Q: What does CCSD(T) give for POF3 (P-3m1)?
A: The coupled-cluster CCSD(T) lattice energy E_latt is 40.6 kJ mol⁻¹.

Task: estimate the r2SCAN meta-GGA result for LiMnSiO4 (Imma).
Answer: net spin moment 0.0 μ_B/atom

Task: estimate the r2SCAN meta-GGA result for MgZnS2 (R3m).
Answer: net spin moment 0.0 μ_B/atom

Q: What does PyBaMM give for triphylite (LiFePO4) (cutoff: 4.4, rate: 1, voltage: 3.38, barrier: 0.33)?
A: The discharge energy per unit cathode mass in the cell simulation is 566 Wh/kg, the discharge capacity Q_dis per gram of cathode (cell simulation) is 169 mAh/g and the average discharge voltage of the simulated cell is 3.36 V.

Task: estimate the RPA result for perovskite KNiF3 (Pm-3m).
Answer: J1 (RPA, AFM positive) 10.09 meV

Q: What does r2SCAN meta-GGA give for tetragonal BaTiO3 (P4mm)?
A: The net spin moment is 0.0 μ_B/atom.

Task: estimate the Exact exchange alone, on PBE+U's orbitals result for KPdF3 (#221).
Answer: magnetic interaction between nearest neighbours from exact exchange without correlation (positive favours antiparallel spins) -31.24 meV

Task: estimate the r2SCAN meta-GGA result for RbNbO3 (#99).
Answer: theoretical Eg^dir 3.11 eV